{"formula": "SrPdP", "sg": "P6₃/mmc", "xc": "DFT-r2SCAN", "absorption of a small sphere in water (400 to 700 nm) [μm²/μm³]": 31, "absorption of a small sphere in water (700 to 1350 nm) [μm²/μm³]": 6.3}
{"formula": "Co₂ZrIn", "sg": "Fm3̄m", "xc": "DFT-r2SCAN", "absorption of a small sphere in water (400 to 700 nm) [μm²/μm³]": 10, "absorption of a small sphere in water (700 to 1350 nm) [μm²/μm³]": 5.6}